First-principles data

When Cr3FeAl2 [P4mm] is calculated with DFT (r2SCAN), the mean Bader basin volume (Cr) is 13.9 Å³, the mean Bader basin volume (Fe) is 15.2 Å³ and the mean Bader basin volume (Al) is 11.0 Å³.
When C9H21AuBr5P [Cc, no. 9] is calculated with hybrid DFT (HSE06), the calculated least direct gap is 2.74 eV, the calculated band gap with spin-orbit coupling is 2.67 eV and the calculated least direct gap with spin-orbit coupling is 2.69 eV.
When Sc2Fe2CP2 [C2/m] is calculated with DFT (r2SCAN), the field gradient Vzz (C) is -2.83 ×10²¹ V/m², the field gradient's asymmetry (C) is 0.33, the field gradient Vzz (P) is 6.25 ×10²¹ V/m² and the field gradient's asymmetry (P) is 0.17.
When Mg8PdSi2 [C2/m] is calculated with DFT (r2SCAN), the colour CIELAB (L*) is 83, the colour CIELAB (a*) is 1, the colour CIELAB (b*) is -5 and the colour CIELAB (C*) is 5.
We ran r²SCAN+U+rVV10 on VSe2F5 [P-1, no. 2] and found that its hole mass (at 5° from a) is 0.24 m_e, its hole mass (at 12° from the normal to the ac plane) is 5.9 m_e and its hole mass (at 9° from the normal to the ab plane) is 29 m_e.
We ran r²SCAN shifted to the HSE06 gap on SrPd3Hf4O12 [Im-3, no. 204] and found that its refractive index at long wavelengths is 2.24, its electronic permittivity is 5.02, its refractive index at 589 nm is 2.32, its Abbe number is 17, its onset of direct absorption at 1 per μm is 3.06 eV and its calculated onset above band gap is 0.08 eV.
When Cu13Ga2 [P-1] is calculated with DFT (r2SCAN), the states at the Fermi level per eV per atom of its element (Cu 3d) is 0.10, the states at the Fermi level per eV per atom of its element (Ga 4s) is 0.084 and the states at the Fermi level per eV per atom of its element (Ga 4p) is 0.45.
We ran DFT (r2SCAN) on Y2In2Ga [C2/m, no. 12] and found that its reflectance (450 nm) is 49 %, its reflectance (550 nm) is 53 %, its reflectance (633 nm) is 52 % and its reflectance (650 nm) is 51 %.